Calculated properties

With r2SCAN meta-GGA, we obtain for AlBP2 (space group P-6m2, #187) an electronic density of states near the Fermi level (within about 0.4 eV) of 0.271 states/eV per atom.

With GGA-PBEsol, we obtain for SnHfS4 (space group Cmmm, #65) a mean atomic volume of 23 Å^3/atom.

With GGA-PBEsol, we obtain for ordered Mg0.5Zn0.5O (space group R-3m, #166) a lowest zone-centre optic mode frequency (negative when imaginary) of 107.0 cm^-1, a mean high-frequency relative permittivity of 4.108, a long-wavelength refractive index n_∞ averaged over polarisation directions of 2.027 and a birefringence (n_e − n_o) of -0.039.

With GGA-PBEsol, we obtain for a sheet of ScSbSe3 an average nearest-neighbor distance ⟨d_NN⟩ of 2.709 Å, a thickness between the outermost atoms of 6.511 Å, a length of lattice vector a of 3.920 Å and a Se-site bond distance averaged over the first neighbor shell of 2.794 Å.

With GGA-PBEsol, we obtain for BiCuS3 (space group C2/m, #12) (at 6 GPa) (remark: doubtful) an electronic density of states near the Fermi level (within about 0.2 eV) of 0.067 states/eV per atom.

With DFT-LDA, we obtain for wurtzite cadmium monosulfide (space group P6_3mc, #186) an enthalpy of formation of -0.7 eV/atom. As measured, it has a formation enthalpy of -34.5 kcal/mol, or -0.748 eV/atom (α, wurtzite, 298 K).

Calculations on AgLiClBr (space group P4/mmm, #123) (+2.4% biaxial strain in the (100) plane) with MACE-MPA-0 (machine-learned potential) yield a mean atomic volume of 23 Å^3/atom.

Calculations on a nanosheet of Ge2MoCrTe6 with r2SCAN meta-GGA yield a maximum local spin moment of 3.091 μB.

With GGA-PBEsol, we obtain for layered perovskite distrontium titanate a C33 of 250.2 GPa and a C44 of 69.67 GPa.

Calculations on Ti2SnPbO6 (space group P4/mmm, #123) with MACE-MPA-0 (machine-learned potential) yield a mean atomic volume of 12 Å^3/atom.

With PET-OMat-S (machine-learned potential), we obtain for Ni2PdPtGe4 (space group Pm, #6) (+2% biaxial strain in the (001) plane, other dimensions held) an E_strain of 10.52 meV atom⁻¹ and a mean biaxial stress (tension positive) of 5.228 GPa.

Calculations on W2SiC (space group P4/mmm, #123) (on the lattice of Ta2SiC) with PET-OMAD-S (machine-learned potential) (remark: without LO-TO splitting) yield a highest optical phonon frequency at Γ of 446 cm^-1.